Calculated properties

Fe2AsSb (Amm2) by DFT (PBEsol) → D_calc 8.540 g/cm³, average nearest-neighbor distance 2.417 Å, a 4.975 Å, lattice parameter b 11.34 Å, lattice parameter c 6.375 Å, Fe-site bond distance averaged over the first neighbor shell 2.525 Å
Cd2ZnSe3 (Imm2) by DFT (PBEsol) → D_calc 5.581 g/cm³, average nearest-neighbor distance 2.508 Å, a 4.181 Å, lattice parameter b 12.59 Å, lattice parameter c 5.960 Å, average of the 4 shortest interatomic distances from the Se site 2.573 Å
AuGaSe2 (P3m1) by DFT (PBE) (remark: doubtful) → D_calc 6.574 g/cm³, lattice parameter c 6.816 Å
HgCl (Pm-3m) by r2SCAN+D3(BJ) → D_calc 8.528 g/cm³, average nearest-neighbor distance 3.102 Å, a 3.582 Å, minimum Hg–neighbor distance d_min 3.102 Å [experimental value: HgCl (tetragonal, I4/mmm): density 7.15 g/cm³ (293 K)]
B3AlP3Sb (Amm2) by DFT (PBE) → D_calc 3.732 g/cm³, average nearest-neighbor distance 2.084 Å, a 3.277 Å, lattice parameter b 7.415 Å, lattice parameter c 10.04 Å, average of the 4 shortest interatomic distances from the B site 2.106 Å
Al4Sb3As (P3m1) by DFT (PBE) → D_calc 3.988 g/cm³, average nearest-neighbor distance 2.615 Å, a 4.309 Å, lattice parameter c 14.19 Å, average of the 4 shortest interatomic distances from the Al site 2.647 Å
Ge3C (P-3m1) by DFT (PBEsol) → D_calc 5.457 g/cm³, average nearest-neighbor distance 2.103 Å, a 3.628 Å, lattice parameter c 12.27 Å, average of the 4 shortest interatomic distances from the C site 2.029 Å
InGaO3 (R3), R3-type order, 88% pairs of dissimilar atoms by DFT (PBE) → D_calc 6.645 g/cm³, average nearest-neighbor distance 2.026 Å, a 5.336 Å, lattice parameter c 28.28 Å
RhAgCu2 (Pmm2) by DFT (PBEsol) → D_calc 10.43 g/cm³, average nearest-neighbor distance 2.608 Å, a 2.670 Å, lattice parameter b 4.271 Å, lattice parameter c 4.717 Å, average of the 12 shortest interatomic distances from the Rh site 2.655 Å
NaAg3I4 (P-43m), (001) biaxial strain, ε = -1.5% by DFT (PBEsol) → D_calc 4.963 g/cm³, average nearest-neighbor distance 2.830 Å, minimum distance from Na to its nearest neighbors 3.003 Å, longest Na–neighbour distance in the first coordination sphere 3.003 Å, strain perpendicular to the (001) plane 2.443 %
AuRuC2O6 (R-3) by DFT-LDA → D_calc 6.721 g/cm³, average nearest-neighbor distance 1.471 Å, a 4.766 Å, lattice parameter c 15.75 Å, average of the 6 shortest interatomic distances from the Ru site 2.012 Å
In3P2Sb (C2221) by DFT (PBEsol) → D_calc 5.191 g/cm³, average nearest-neighbor distance 2.595 Å, a 6.102 Å, lattice parameter b 18.17 Å, lattice parameter c 6.095 Å
SbInSeTe2 (R3m) by PBE+D3(BJ) → D_calc 6.527 g/cm³, average nearest-neighbor distance 2.931 Å, a 4.184 Å, lattice parameter c 28.73 Å, average of the 6 shortest interatomic distances from the In site 2.913 Å
ScPdSn (F-43m) by r2SCAN meta-GGA → D_calc 6.938 g/cm³, average nearest-neighbor distance 2.759 Å, a 6.371 Å, average of the 4 shortest interatomic distances from the Sc site 2.759 Å
Sn2Cd4Se3Te3 (Cm) by DFT (PBEsol) → D_calc 6.970 g/cm³, average nearest-neighbor distance 2.845 Å, a 7.266 Å, lattice parameter b 12.57 Å, lattice parameter c 7.224 Å, angle β between the conventional lattice vectors a and c 109.3 °
NbPt3S6Se2 (P2/m) by PBE+D3(BJ) → D_calc 7.588 g/cm³, average nearest-neighbor distance 2.429 Å, a 5.186 Å, lattice parameter b 3.566 Å, lattice parameter c 12.17 Å, angle β between the conventional lattice vectors a and c 90.34 °
GaScN2 (P-4m2) by DFT (PBEsol) → D_calc 4.625 g/cm³, average nearest-neighbor distance 2.005 Å, a 3.310 Å, lattice parameter c 4.676 Å, minimum Ga–neighbor distance d_min 1.983 Å
Y2NiCoO6 (P-6m2) by DFT (PBEsol) (remark: not the ground state) → D_calc 5.502 g/cm³, average nearest-neighbor distance 1.934 Å, a 3.504 Å, lattice parameter c 11.11 Å, average of the 5 shortest interatomic distances from the Ni site 1.942 Å
SnCd2F6 (Cmcm) by DFT (PBE) → D_calc 5.720 g/cm³, average nearest-neighbor distance 2.411 Å, a 5.638 Å, lattice parameter b 16.81 Å, lattice parameter c 5.605 Å
CsCl-type CsF (Pm-3m) by DFT (PBEsol) → D_calc 5.494 g/cm³, average nearest-neighbor distance 3.101 Å, a 3.581 Å, average of the 8 shortest interatomic distances from the Cs site 3.101 Å [experimental value: CsF (B1, Fm-3m): density 4.5 g/cm³]
La2MnSiO6 (P-1) by DFT (PBE) (remark: not the ground state) → D_calc 6.397 g/cm³, average nearest-neighbor distance 1.969 Å, a 5.475 Å, lattice parameter b 5.480 Å, lattice parameter c 5.535 Å, average of the 6 shortest interatomic distances from the Mn site 2.145 Å
Ag3Ga3Sn2 (Pmm2) by DFT (PBE) → D_calc 7.633 g/cm³, average nearest-neighbor distance 2.892 Å, a 4.616 Å, lattice parameter b 5.867 Å, lattice parameter c 6.187 Å, average of the 10 shortest interatomic distances from the Ga site 2.995 Å
VSnTe4 (P2/m) by PBE+D3(BJ) → D_calc 6.832 g/cm³, average nearest-neighbor distance 2.734 Å, a 6.023 Å, lattice parameter b 3.744 Å, lattice parameter c 7.360 Å, angle β between the conventional lattice vectors a and c 95.05 °
NiPtAg2Co4 (P4/mmm) by DFT (PBEsol) → D_calc 11.48 g/cm³, average nearest-neighbor distance 2.544 Å, a 4.372 Å, lattice parameter c 10.67 Å, Co-site bond distance averaged over the first neighbor shell 2.698 Å
LaHfTaO6 (P312) by DFT (PBE) → D_calc 7.542 g/cm³, average nearest-neighbor distance 2.069 Å, a 5.415 Å, lattice parameter c 5.154 Å, average of the 6 shortest interatomic distances from the Hf site 2.085 Å
BC8 Si by DFT (PBEsol) → D_calc 2.583 g/cm³, average nearest-neighbor distance 2.343 Å, a 6.611 Å, average of the 4 shortest interatomic distances from the Si site 2.367 Å [experimental value: density 2.559 g/cm³ (Si-III (gamma), cubic, metastable, after pressure release), a = 6.64 Å (BC8, phase formed at high pressure)]
GaAlSe3 (Cm) by DFT (PBEsol) → D_calc 5.037 g/cm³, average nearest-neighbor distance 2.441 Å, a 16.07 Å, lattice parameter b 3.808 Å, lattice parameter c 7.386 Å, angle β between the conventional lattice vectors a and c 103.2 °
BAlAs2 (P3m1) by DFT (PBEsol) → D_calc 4.300 g/cm³, average nearest-neighbor distance 2.183 Å, a 3.660 Å, lattice parameter c 6.245 Å, average of the 4 shortest interatomic distances from the B site 2.180 Å
Al6P5As (P3m1) by DFT (PBEsol) → D_calc 2.601 g/cm³, average nearest-neighbor distance 2.374 Å, a 3.892 Å, lattice parameter c 19.06 Å, average of the 4 shortest interatomic distances from the Al site 2.383 Å
Zn3SSe2 (P3m1) by DFT (PBE) → D_calc 3.892 g/cm³, average nearest-neighbor distance 2.365 Å, a 4.002 Å, lattice parameter c 23.76 Å, Zn-site bond distance averaged over the first neighbor shell 2.494 Å
TaW (R-3m) by r2SCAN meta-GGA → D_calc 17.39 g/cm³, average nearest-neighbor distance 2.833 Å, a 2.833 Å, lattice parameter c 15.03 Å, average of the 12 shortest interatomic distances from the Ta site 2.912 Å
SrCa2CO (P3m1) by DFT (PBEsol) → D_calc 2.646 g/cm³, average nearest-neighbor distance 2.402 Å, a 3.815 Å, lattice parameter c 9.748 Å, Ca-site bond distance averaged over the first neighbor shell 2.411 Å